At the r2SCAN+rVV10 level, CrY₃BeS₇ [#173] (remark: not the ground state) shows a largest local magnetic moment (spin contribution) of 2.716 μB.